{"formula": "Cd2Sn3O8", "sg": "C2/m", "xc": "r²SCAN", "remark": "doubtful", "orientationally averaged effective hole mass (harmonic average) [m0]": 2.840}
{"formula": "KLiMgSe₂", "sg": "I4̄m2", "xc": "r²SCAN", "orientationally averaged effective hole mass (harmonic average) [m0]": 0.968}
{"formula": "Na₃In₂GaO₆", "sg": "C2/m", "xc": "r²SCAN", "remark": "doubtful", "orientationally averaged effective hole mass (harmonic average) [m0]": 1.842}
{"formula": "Cs₂KCl₃", "sg": "P3̄m1", "xc": "PBEsol", "remark": "doubtful", "orientationally averaged effective hole mass (harmonic average) [m0]": 1.727}
{"formula": "Cu2CaSnSSe3", "sg": "Cm", "xc": "vdW-DF", "orientationally averaged effective hole mass (harmonic average) [m0]": 0.766}
{"formula": "La₂SeF₂Cl₂", "sg": "R3̄m", "xc": "LDA", "orientationally averaged effective hole mass (harmonic average) [m0]": 0.923}
{"formula": "Li₂V₂Se₅S", "sg": "P1", "xc": "r²SCAN", "remark": "doubtful", "orientationally averaged effective hole mass (harmonic average) [m0]": 1.418}
{"formula": "BNbO₄", "sg": "F4̄3m", "xc": "r²SCAN", "remark": "doubtful", "orientationally averaged effective hole mass (harmonic average) [m0]": 2.077}
{"formula": "Ga2AlBN4", "sg": "P-42m", "xc": "r²SCAN", "orientationally averaged effective hole mass (harmonic average) [m0]": 0.601}
{"formula": "NaZn₂AlSe₃S", "sg": "Cm", "xc": "r²SCAN+D4", "remark": "doubtful", "orientationally averaged effective hole mass (harmonic average) [m0]": 0.949}
{"formula": "I₄Br₃F", "sg": "Imm2", "xc": "rVV10", "remark": "doubtful", "orientationally averaged effective hole mass (harmonic average) [m0]": 1.578}
{"formula": "Zn₃SeTe₂", "sg": "P6₃mc", "xc": "SOGGA", "orientationally averaged effective hole mass (harmonic average) [m0]": 0.216, "modulus of rigidity (Hill average) [GPa]": 24.04, "Young's modulus (Voigt–Reuss–Hill average) [GPa]": 62.92, "single-crystal elastic constant C11 [GPa]": 88.57, "single-crystal elastic constant C12 [GPa]": 41.38}
{"formula": "SrMg₂Se₃", "sg": "Immm", "xc": "SG4", "orientationally averaged effective hole mass (harmonic average) [m0]": 0.336, "modulus of rigidity (Hill average) [GPa]": 28.91, "Young's modulus (Voigt–Reuss–Hill average) [GPa]": 73.95, "Voigt-Reuss-Hill Poisson ratio ν_VRH": 0.279, "longitudinal wave speed cL in a polycrystal [km s⁻¹]": 4.626}
{"formula": "SrYAgSe3", "sg": "Cmcm", "xc": "PBEsol", "orientationally averaged effective hole mass (harmonic average) [m0]": 0.363, "modulus of rigidity (Hill average) [GPa]": 15.86, "Young's modulus (Voigt–Reuss–Hill average) [GPa]": 43.07, "Voigt-Reuss-Hill Poisson ratio ν_VRH": 0.358, "longitudinal wave speed cL in a polycrystal [km s⁻¹]": 3.495}
{"formula": "K₃RbAu₂Sb₂", "sg": "Pm", "xc": "MGGAC", "orientationally averaged effective hole mass (harmonic average) [m0]": 1.519}
{"formula": "Co₂Ir₂Sb₄TeSe₃", "sg": "P1", "xc": "r²SCAN", "remark": "doubtful", "orientationally averaged effective hole mass (harmonic average) [m0]": 0.339}